{"compound": "Rb2SiOSe2", "space_group": "C2/m, No. 12", "method": "r2SCAN+rVV10", "ΔE_hull [meV/atom]": 76, "cohesive energy of the solid [eV per atom]": 4.09, "ρ [g/cm³]": 3.51}
{"compound": "ReLiKBr6", "space_group": "P-31c, No. 163", "method": "r2SCAN+rVV10", "ΔE_hull [meV/atom]": 49, "cohesive energy of the solid [eV per atom]": 3.21, "ρ [g/cm³]": 4.27, "ΔH_f (incl. SOC) [eV per atom]": -1.042}
{"compound": "ClF6B", "space_group": "P21/c, No. 14", "method": "r2SCAN+rVV10", "elastic constant C11 [GPa]": 25.7, "elastic constant C12 [GPa]": 15.4, "elastic constant C13 [GPa]": 6.7, "elastic constant C22 [GPa]": 26.7, "elastic constant C23 [GPa]": 10.8, "elastic constant C33 [GPa]": 29.1}
{"compound": "RePuB4", "space_group": "Pbam, No. 55", "method": "r²SCAN", "DOS at the Fermi level [per eV per atom]": 0.26}